Calculated properties

1. Ag₂Zn₂In₂Se₃S₃ in P1, triclinic: r2SCANh V/N 24 Å^3/atom